Computed values

LaRu2P2 [I4/mmm, No. 139], r²SCAN geometry / r²SCAN + Boltzmann transport with a constant mean free path (remark: this method missed its lab check; the bands' parts of the mean Hall coefficient nearly cancel, so unequal scattering could change even its sign) / ordinary weak-field Hall coefficient at 295 K (negative if electron-like) (field along a): 1.25 ×10⁻¹⁰ m³/C / ordinary weak-field Hall coefficient at 295 K (negative if electron-like) (field along c): -3.41 ×10⁻¹⁰ m³/C / ordinary weak-field Hall coefficient at 295 K (negative if electron-like) (averaged over directions): -0.304 ×10⁻¹⁰ m³/C
MoPt2Si3 [Pmc21], r2SCAN structure, axes a < c < b / r²SCAN + Boltzmann transport with a constant mean free path (remark: this method missed its lab check; the bands' parts of the mean Hall coefficient nearly cancel, so unequal scattering could change even its sign; so anisotropic that a polycrystal's value can lie far from the mean) / ordinary weak-field Hall coefficient at 295 K (negative if electron-like) (field along a): -3.29 ×10⁻¹⁰ m³/C / ordinary weak-field Hall coefficient at 295 K (negative if electron-like) (field along b): 1.32 ×10⁻¹⁰ m³/C / ordinary weak-field Hall coefficient at 295 K (negative if electron-like) (field along c): 1.06 ×10⁻¹⁰ m³/C / ordinary weak-field Hall coefficient at 295 K (negative if electron-like) (averaged over directions): -0.305 ×10⁻¹⁰ m³/C
Sc3PbC [Pm-3m, No. 221], r²SCAN geometry / PBEsol + Boltzmann transport with a constant mean free path (remark: the same calculation in r2SCAN missed its lab check) / ordinary weak-field Hall coefficient at 295 K (negative if electron-like): -4.30 ×10⁻¹⁰ m³/C
PdHg [P213], r2SCAN structure / HSE06 + Boltzmann transport with a constant relaxation time (remark: the same calculation in r2SCAN missed its lab check on Hall coefficients for a constant mean free path) / ordinary weak-field Hall coefficient at 295 K (negative if electron-like): -0.215 ×10⁻¹⁰ m³/C
YPtGe [Pnma], r2SCAN structure, axes b < a < c / HSE06 + Boltzmann transport with a constant relaxation time (remark: the same calculation in r2SCAN missed its lab check on Hall coefficients for a constant mean free path; a component's sign depends on the scattering that is assumed; so anisotropic that a polycrystal's value can lie far from the mean) / ordinary weak-field Hall coefficient at 295 K (negative if electron-like) (field along a): 7.68 ×10⁻¹⁰ m³/C / ordinary weak-field Hall coefficient at 295 K (negative if electron-like) (field along b): 1.28 ×10⁻¹⁰ m³/C / ordinary weak-field Hall coefficient at 295 K (negative if electron-like) (field along c): 3.94 ×10⁻¹⁰ m³/C / ordinary weak-field Hall coefficient at 295 K (negative if electron-like) (averaged over directions): 4.30 ×10⁻¹⁰ m³/C
SrAu2Sn2 [P4/nmm, No. 129], r²SCAN geometry / LAK + Boltzmann transport with a constant mean free path (remark: the same calculation in r2SCAN missed its lab check) / ordinary weak-field Hall coefficient at 295 K (negative if electron-like) (field along a): 4.84 ×10⁻¹⁰ m³/C / ordinary weak-field Hall coefficient at 295 K (negative if electron-like) (field along c): -1.26 ×10⁻¹⁰ m³/C / ordinary weak-field Hall coefficient at 295 K (negative if electron-like) (averaged over directions): 2.81 ×10⁻¹⁰ m³/C
Sr3Ir4Sn4 [I-43m, No. 217], r²SCAN geometry / HSE06 + Boltzmann transport with a constant relaxation time (remark: the same calculation in r2SCAN missed its lab check on Hall coefficients for a constant mean free path; the mean Hall coefficient's sign depends on the scattering that is assumed) / ordinary weak-field Hall coefficient at 295 K (negative if electron-like): -15.0 ×10⁻¹⁰ m³/C
BaPdSn3 [I4mm, No. 107], r²SCAN geometry / r²SCAN + Boltzmann transport with a constant mean free path (remark: this method missed its lab check; a component's sign depends on the scattering that is assumed; the bands' parts of the mean Hall coefficient nearly cancel, so unequal scattering could change even its sign) / ordinary weak-field Hall coefficient at 295 K (negative if electron-like) (field along a): -1.14 ×10⁻¹⁰ m³/C / ordinary weak-field Hall coefficient at 295 K (negative if electron-like) (field along c): 6.01 ×10⁻¹⁰ m³/C / ordinary weak-field Hall coefficient at 295 K (negative if electron-like) (averaged over directions): 1.24 ×10⁻¹⁰ m³/C